DFT results

Ba3Pb2O7 (P42/mnm) by r²SCAN -> magnetic moment per atom 0.00 μ_B/atom
RaTe (P63/mmc) by HSE06 -> calculated minimum vertical gap between the valence and conduction bands 2.78 eV, calculated band gap in the presence of spin-orbit coupling 2.38 eV
PtTl<sub>2</sub> (P6<sub>3</sub>/mmc, #194), (11-22) face by r²SCAN -> E<sub>vac</sub> − E<sub>F</sub> 3.55 eV
SiSeS (P2<sub>1</sub>/c, #14) by r2SCAN+rVV10 -> magnetic moment per atom 0.00 μ_B/atom
Ga<sub>2</sub>TeS (Pnnm, #58) by optB86b-vdW -> atomic volume 26.2 A^3/atom
NiFe<sub>2</sub>AsTe<sub>2</sub> (Cmcm, #63) by r²SCAN -> ΔH<sub>f</sub> -0.09 eV/atom
La3CuSiSe7 (P63) by r2SCAN+rVV10 -> atomic volume 25.3 A^3/atom
AgCu<sub>3</sub>O<sub>4</sub> (P-6m2, #187), (11-20) face by r²SCAN -> E<sub>vac</sub> − E<sub>F</sub> 5.60 eV
lutetium digermanate (Lu<sub>2</sub>Ge<sub>2</sub>O<sub>7</sub>) (P2<sub>1</sub>, #4) by r²SCAN -> ΔH<sub>f</sub> -2.74 eV/atom
LuHfTaN4 (P21) by r²SCAN -> G 134 GPa, Young modulus 331 GPa
CuMoO3 (P-1) by r2SCAN+U -> magnetic moment per atom 0.20 μ_B/atom
InGa<sub>3</sub>S<sub>5</sub> (R32, #155), (21-31) face by r2SCAN+rVV10 (remark: perhaps lowered by a distortion) -> surface energy γ 0.40 J/m2
Pt4CuAg3 (P2/m), (001) surface by r2SCAN+rVV10 -> surface energy γ 1.59 J/m2
Tl<sub>2</sub>TiO<sub>3</sub> (Pnma, #62), (001) face by r²SCAN (remark: perhaps lowered by a distortion) -> surface energy γ 0.26 J/m2
KSrSc<sub>6</sub>Au<sub>8</sub>Ge<sub>8</sub> (P31m, #157) by r²SCAN -> G 39 GPa, Young modulus 100 GPa
B3AsO6 (P212121) by r2SCAN+rVV10 -> atomic volume 12.9 A^3/atom
Rb<sub>3</sub>VOSe<sub>3</sub> (Pnma, #62) by G0W0 with spin-orbit coupling -> calculated band gap E<sub>g</sub> 3.30 eV
Cu<sub>2</sub>Ni<sub>3</sub>O<sub>2</sub>(TeO<sub>3</sub>)<sub>2</sub> (R-3m, #166) by r2SCAN+U -> atomic volume 14.6 A^3/atom
MgZnAl<sub>2</sub>GeTe<sub>3</sub> (Pmm2, #25) by HSE06 with spin-orbit coupling where it matters, at 300 K -> HSE06 hole DOS mass 0.75 m_e
Li<sub>3</sub>EuNb<sub>20</sub>O<sub>31</sub>N (P1, #1) by r²SCAN (remark: the magnetic order is undecided) -> max. atomic moment 6.56 μ_B, saturation magnetization 0.08 T, min(E<sub>non</sub>-FM) − E<sub>FM</sub> -4 meV per magnetic atom
GeSi19C20 (Pm) by r2SCAN+rVV10 -> ΔH<sub>f</sub> -0.28 eV/atom
Cs<sub>3</sub>Ga<sub>3</sub>Te<sub>2</sub>S<sub>4</sub> (C2/c, #15) by r2SCAN+rVV10 -> atomic volume 33.8 A^3/atom
Th2Ta2C3 (C2/m), (101) surface by GGA-PBEsol -> E<sub>vac</sub> − E<sub>F</sub> 3.47 eV
TaSeCl (C2/m) by vdW-DF-cx -> ΔH<sub>f</sub> -1.07 eV/atom